First-principles data

the reaction cyclo[CH(CH$_{3}$)CH$_{2}$CH$_{2}$CH$_{2}$CH$_{2}$]* → cyclo[C(CH$_{3}$)CH$_{2}$CH$_{2}$CH$_{2}$CH$_{2}$]* + H* on Al-terminated D023-ZrAl$_{3}$(110) was studied in optB88-vdW//rev-vdW-DF2 (remark: not checked against measurements), where its Δ$_{r}$E for separately adsorbed species equals 0.23 eV. Within r²SCAN on r²SCAN+rVV10 geometries, a surface N atom (bonded to 3 Ga, and to Al of the adsorbate; 0.1 Å above the adsorbate-free surface's top heavy atom) beside intact adsorbed AlMe3 on bare GaN(10-10) (coverage 1.01 per nm²) (remark: partly dissociated, with a bond stretched by over 18%; at best metastable, as a reacted form is lower) is found to have a Bader effective charge of nitrogen in the ground state of -1.78 e and a QTAIM charge of N in the presence of the core hole, including the hole's charge of -1.45 e. Within DFT (r2SCAN), an In atom (bonded to 5 O; 3.78 Å from the defect) at an O vacancy holding one H (charge -1; as H on metal; the missing O was bonded to 1 In and 2 Ga; nearest metals Ga at 1.7 Å, Ga at 1.8 Å, In at 2.4 Å, Zn at 2.8 Å and Zn at 3.2 Å) in amorphous InGaZnO$_{4}$ (remark: not checked against measurements; a learned potential made the glass; metals trap two of the electrons, and in HSE06 such forms are almost never as stable as charge +1; without the cell's charged background, about 0.2 eV higher per unit of positive charge; with the core hole its sign may differ) is found to have an initial-state In 1s core-level binding energy shift relative to the In average in the defect-free film of -0.10 eV and an initial-state ΔBE(In 1s) vs. the same atom without the defect of 0.07 eV. Within harmonic transition-state theory on RPBE//rev-vdW-DF2, the reaction Co(acac)3* → Co(CH3C(O)CHC(CH2)O)(acac)2* + H* on Co/Si-terminated CoSi(100) precovered with 1.3 acac per nm² (1.56 nm² cell, acac: acetylacetonate) (remark: may be too fast, as any rise to the separated fragments isn't counted; the reactant is unbound in this method, so this means little) is found to have a log10 of the forward rate constant in s⁻¹ at 200 °C of -25.0, a log10 of the forward rate constant in s⁻¹ at 300 °C of -19.1 and a log10 of the forward rate constant in s⁻¹ at 400 °C of -14.9. Within DFT (r2SCAN), B solute at the bcc W Σ17(530)[001] STGB (1.14 solute atoms per nm²) (remark: this method missed its lab check) is found to have an E$_{seg}$ at the most stable site (reference: most stable site in bulk W, negative = bound) of -3.97 eV. The etch step HF(g) → F (on 1 W) + H (on 1 O) (HF splitting its H-F bond, starting over W and O) on clean m-WO$_{3}$(001) (1.08 nm² cell) was studied in RPBE//r²SCAN+rVV10 (remark: not checked against measurements; the product is barely a minimum), where its energy of the product relative to the separated reactants equals 0.13 eV. Within HSE06 on r²SCAN geometries, a Zn atom (bonded to 4 O at 1.87 to 2.06 Å) in a-InGaZnO (In:Ga:Zn = 1:3:6) (defect-free, quenched sample 7) (remark: such values missed their lab check; a learned potential made the glass) is found to have an electric quadrupole interaction constant C_Q(⁶⁷Zn) of 28.2 MHz. the gas-phase dissociation Si(OMe)3(acac)⁺ → Si(OMe)3⁺ + acac (acac: acetylacetonato) was studied in ωB97M-V//ωB97X-D3(BJ) (remark: not checked against measurements), where its energy of dissociation at 0 K equals 2.39 eV. Within RPBE//rev-vdW-DF2, the surface reaction CH$_{3}$CH(CH$_{3}$)NC(CH$_{2}$)NCH(CH$_{3}$)CH$_{3}$_ads → CH$_{3}$CH(CH$_{3}$)NC(CH)NCH(CH$_{3}$)CH$_{3}$_ads + H_ads on CoSi$_{2}$(110), Co/Si termination (remark: not checked against measurements) is found to have a Δ$_{r}$E for separately adsorbed species of -0.04 eV. the reaction CH3* → CH2* + H* on Al-terminated γ-TiAl(110) precovered with 10.2 CH3 per nm² (1.37 nm² cell) was studied in rev-vdW-DF2 (remark: this method missed its lab check on clean surfaces' barriers; the layer has a lower arrangement that the search missed; the surface itself rearranges; counts from the reactant's rearranged layer; the top may be too high, as its layer is in a higher form than the reactant's; may include a further rebuilding of the surface), where its difference in gas-referenced transition-state energy between the covered and clean surfaces (covered − clean) equals 0.05 eV. A Zr–F defect pair (ZrSi–FO) in alpha-quartz SiO$_{2}$ [P3$_{2}$21] (in its lowest form at each charge) was studied in DD-r²SCAN (remark: not checked against measurements), where its relaxation volume ΔV$_{rel}$ of the +1 charge state, Fermi energy at the valence band edge equals 9.0 Å³, its relaxation volume (charge state +1, electron reservoir at the CBM) equals 29.7 Å³, its dE_f/dε_∥ ((001) biaxial strain, tension positive, charge state +1, E$_{F}$ = E$_{VBM}$) equals -44 meV/%, its minimum ∂E$_{form}$/∂ε over orientations, uniaxial tension along [100] with lateral relaxation, charge state +1, Fermi level at E$_{v}$ equals -65 meV/% and its upper limit over orientations of the formation energy vs. tensile strain slope, uniaxial stress along [100], charge +1, Fermi energy at the valence band edge equals 30 meV/%. Within optB86b-vdW on r²SCAN geometries, Os on Ti's site in TiAlN2 [I41/amd] (an ordered alloy) (remark: not checked against measurements) is found to have a heat of solution of osmium (references: bulk Os and bulk Ti) of 5.00 eV. Within hybrid DFT (HSE06), interstitial H near the Al$_{2}$O$_{3}$/Ge(001) interface (7.0 Å into the Ge from interface 2, the lower (001) face of Ge against Al2O3, bonded to 2 Ge at charge +1, bonded to 1 Ge at charge -1) (remark: one site in one model; a metastable level; this method missed its lab check) is found to have an energy of the +1/0 charge transition level above the valence-band maximum of germanium of 0.55 eV, a thermodynamic transition level (+1/0), energy below the conduction band minimum of Ge of 0.11 eV, a Fermi level above the amorphous Al$_{2}$O$_{3}$ VBM at which charge states +1 and 0 have equal formation energy of 2.81 eV, an energy from the +1/0 transition level up to the amorphous Al$_{2}$O$_{3}$ CBM of 2.63 eV, an energy of the 0/-1 charge transition level above the valence-band maximum of germanium of 0.08 eV and a thermodynamic transition level (0/-1), energy below the conduction band minimum of Ge of 0.58 eV. An Al atom (bonded to 3 O at 1.81 to 1.84 Å and 1 Al at 2.77 Å; 1.5 Å from the defect's centre; 2.0 Å into the amorphous Al2O3 from the interface) at an O vacancy (charge 0; 2.1 Å into the amorphous Al2O3 from the interface) in a stack of amorphous Al$_{2}$O$_{3}$ on an amorphous In$_{3}$GaZn$_{2}$O$_{8}$ substrate was studied in PBEsol ΔSCF on HSE06 geometries (remark: atoms' shifts narrowly missed their lab check; one small model of the interface; the frozen core made Al's shifts 12% off in test molecules), where its Al 2p chemical shift relative to the same atom in the absence of the defect equals -0.28 eV, its initial-state Al 2p binding energy shift relative to the same atom in the defect-free structure equals 0.43 eV and its Al 2p chemical shift due to final-state effects, relative to the same atom in the defect-free system equals -0.71 eV. An ordered monolayer of the amine C4H11N (R-NH2 → RNH2*, R = butyl) on clean Nb(110) single-crystal surface (5.21 molecules per nm², 2 per cell) was studied in BEEF-vdW on rev-vdW-DF2 geometries (remark: this kind of calculation missed its lab check; such changes were mostly too negative), where its ΔΦ equals -2.73 eV. Within CCSD(T)//ωB97X-D3(BJ), gaseous La(iPrCp) (name: (isopropylcyclopentadienyl)lanthanum) (remark: not checked against measurements; a ground state's spin is unsure; spin-contaminated) is found to have an E(neutral) − E(anion) with both at the neutral equilibrium geometry of 0.73 eV and an adiabatic electron affinity of 0.76 eV. Within CCSD(T)//ωB97X-D3(BJ), the gas-phase dissociative electron attachment e⁻ + Co(CO)(NO)(CNMe) → Co(CO)(NO)⁻ + CNMe (CNMe: methyl isocyanide) (remark: not checked against measurements; some of this molecule's thresholds have a large triples correction) is found to have a 0 K thermochemical threshold energy of 0.33 eV. Within binary-encounter-Bethe (BEB) theory on G0W0 levels//ωB97X-D3(BJ), gaseous MoBr(CO)4 (name: bromotetracarbonylmolybdenum) (remark: not checked against measurements) is found to have a total EI cross section (70 eV) of 21.6 Å², a total EI cross section (100 eV) of 21.4 Å², a total EI cross section (200 eV) of 17.5 Å², a total EI cross section (500 eV) of 10.5 Å² and a total EI cross section (1000 eV) of 6.46 Å². A suspended (001)-oriented film, 1.11 nm in thickness, of NiSi [Pnma] (16 atomic layers, both faces Si-terminated and cut 0.59 Å above the next Ni layer, with 5.9 N atoms/nm² adsorbed in an ordered layer on the top face, 300 K, current along [100]) was studied in RPBE on rescaled r²SCAN geometries (remark: not checked against measurements), where its Sharvin conductance per width G$_{Sh}$/W at a Fermi-level offset of -0.2 eV equals 5.45 G₀/nm, its Sharvin conductance per width G$_{Sh}$/W at a Fermi-level offset of -0.1 eV equals 5.85 G₀/nm, its Sharvin conductance per width G$_{Sh}$/W at a Fermi-level offset of +0.1 eV equals 6.16 G₀/nm and its Sharvin conductance per width G$_{Sh}$/W at a Fermi-level offset of +0.2 eV equals 6.80 G₀/nm. C on Si's site next to a vacancy of N in β-Si3N4 [P63/m] (on the N site with 3 Si neighbours at a mean 1.74 Å, net spin 0 μB at charge -1 and 1 μB at charge -2, in a metastable form at charge -1) was studied in DD-r²SCAN (remark: such values missed their lab check), where its structural relaxation energy of the q = -1 state from the atomic positions of the q = -2 state equals 0.93 eV, its Huang–Rhys factor in charge state -1, starting from the geometry of charge state -2 equals 11, its effective phonon frequency ħΩ for charge state -1 in the -1/-2 configuration coordinate diagram equals 78 meV, its structural relaxation energy of the q = -2 state from the atomic positions of the q = -1 state equals 0.94 eV, its Huang–Rhys factor in charge state -2, starting from the geometry of charge state -1 equals 11 and its effective phonon frequency ħΩ for charge state -2 in the -1/-2 configuration coordinate diagram equals 78 meV. Within HSE06 on r²SCAN geometries, a hydroxyl's H at interstitial H (charge +1) in amorphous In-Zn-O with In:Zn = 1:2 (remark: such values missed their lab check, which had only other elements; a learned potential made the glass; some sites aren't minima in HSE06; some sites include a lasting rearrangement of the glass) is found to have a mean magnitude of the ²H quadrupolar coupling constant C_Q over 27 sites of 0.228 MHz, a smallest ²H NMR quadrupolar coupling magnitude C_Q in a set of 27 sites of 0.090 MHz, a largest ²H NMR quadrupolar coupling magnitude C_Q in a set of 27 sites of 0.304 MHz, a spread (1 s.d.) in the absolute value of the nuclear quadrupole coupling constant C_Q of ²H among 27 sites of 0.065 MHz, a ⟨abs(C_Q)⟩ of ²H over 3 sites whose O is bonded to 2 In of 0.224 MHz and a mean magnitude of the ²H quadrupolar coupling constant C_Q over the 6 sites whose O is bonded to 2 In and 1 Zn of 0.221 MHz. Al on Hf's site next to Nb on Hf's site in monoclinic HfO2 [P21/c] (charge -1, spin 1/2, about C1 symmetry, nucleus: Hf with 7 O at 2.03 to 2.25 Å, 3.38 Å from the atom with the most spin) was studied in PBEsol on HSE06 geometries (remark: hardly checked against measurements for such a metal; the isotropic part lacks core polarization), where its Hf-177 isotropic HFCC equals 24.1 MHz and its ¹⁷⁷Hf dipolar HFC A$_{dip}$ (A∥ = A$_{iso}$ + 2A_dip) equals 0.56 MHz. Within DFT (r2SCAN), an O atom (bonded to 2 In and 1 Ga at 1.87 to 2.16 Å) in amorphous In-Ga-O with In:Ga = 3:1 (defect-free, quenched sample 8) (remark: such values missed their lab check; a learned potential made the glass) is found to have a ¹⁷O QCC (C_Q) of 4.21 MHz and an electric field gradient asymmetry parameter of 0.68. Within binary-encounter-Bethe (BEB) theory on G0W0 levels//ωB97X-D3(BJ), gaseous AsH2Et (name: ethylarsine) (remark: not checked against measurements) is found to have a total EI cross section (10 eV) of 0.0992 Å², a total EI cross section (12 eV) of 0.561 Å², a total EI cross section (15 eV) of 1.96 Å², a total EI cross section (20 eV) of 4.63 Å², a total EI cross section (30 eV) of 8.27 Å² and a total EI cross section (50 eV) of 10.8 Å². Within r²SCAN with spin–orbit coupling + Boltzmann transport, Ni$_{2}$AuSn$_{4}$ [R$\bar{3}$m] (remark: the same calculation in r2SCAN missed its lab check) is found to have an electron-phonon resistivity at 673 K along [100] of 19.3 μΩ·cm, a c-axis phonon-limited resistivity at 673 K of 47.6 μΩ·cm and a directionally averaged electron-phonon resistivity at 673 K of 24.1 μΩ·cm. Within r²SCAN+rVV10, a single Fe adatom at a close-packed step of fcc Co(100) (remark: this method missed its lab check on barriers) is found to have an upper-terrace diffusion barrier (hopping) of 0.571 eV, an energy barrier for hops parallel to the step, at its lower edge of 0.334 eV, an E$_{a}$ for step descent by hopping (initial state at the upper step edge) of 0.895 eV, an excess energy of the hop-down transition state over the terrace-hop transition state of 0.366 eV, a step-descent barrier by exchange, from the upper step edge of 0.651 eV and an additional step-edge barrier for exchange descent, taken as descent saddle energy minus terrace saddle energy of 0.122 eV. Within DFT (r2SCAN), cleavage along the (210) plane of LiF [Fm$\bar{3}$m] (cut between atomic planes 0.89 Å apart, with Li and F outermost on both sides) is found to have a number of broken bonds per unit area of 33.7 per nm² and a longitudinal stiffness coefficient C$_{nnnn}$ along the plane normal n of 161 GPa. An O atom (bonded to 2 In and 1 Ga; 2.87 Å from the defect) at an O vacancy holding two H (charge 0; as two H on metals; the missing O was bonded to 4 In; nearest metals In at 2.1 Å, In at 2.2 Å, In at 2.3 Å, In at 2.4 Å and Ga at 3.2 Å) in amorphous In-Ga-Zn oxide (In:Ga:Zn = 4:1:1) was studied in DFT (r2SCAN) (remark: such values missed their lab check; a learned potential made the glass), where its ¹⁷O QCC (C_Q) equals 5.83 MHz and its electric field gradient asymmetry parameter equals 0.24. A Zn atom (bonded to 5 O; 3.91 Å from the defect) at interstitial H (charge -1; as H on metal; nearest metals Ga at 1.6 Å, Ga at 2.5 Å, Ga at 2.9 Å, Ga at 3.0 Å and Ga at 3.2 Å) in amorphous Ga-Zn-O with Ga:Zn = 2:1 was studied in HSE06 on r²SCAN geometries (remark: such values missed their lab check; a learned potential made the glass; usually not the lowest form at this charge), where its electric quadrupole interaction constant C_Q(⁶⁷Zn) equals 16.6 MHz. Within r²SCAN+rVV10//rev-vdW-DF2, the reaction Rh(hfac)(CO)2* → Rh(hfac)(CO)* + CO* on Rh(100) (hfac: hexafluoroacetylacetonate) (remark: the same calculation in rev-vdW-DF2 missed its lab check) is found to have a barrier height from the adsorbed reactant to the transition state of 0.20 eV and a transition-state energy relative to the gas-phase reactant of -5.00 eV. MoF adsorbed on Si-terminated Mo3Si(110) precovered with 5.9 F per nm² (1.35 nm² cell) was studied in rev-vdW-DF2 (remark: this method missed its lab check on clean surfaces; the layer rearranges into a higher form than its reference, and a lower one may exist), where its ΔE$_{f}$ (vs. Mo(s), HF(g), H$_{2}$(g)) equals 0.30 eV and its change in adsorbate binding energy from the clean surface (positive = weakened, negative = strengthened) equals 0.77 eV. Within rev-vdW-DF2, Nb_4 cluster on the bare buckled-dimer Si(100) surface in its p(2×2) cell (lowest form found, unreacted with the surface) (remark: the same calculation in r2SCAN+rVV10 missed its lab check; an atom lies within the surface; may include a change of the surface itself; the intact adatom is only metastable; a cluster fell apart in this method; the flat form isn't level) is found to have a cluster binding energy per atom vs. separated adatoms on the surface (positive = bound) of 0.48 eV.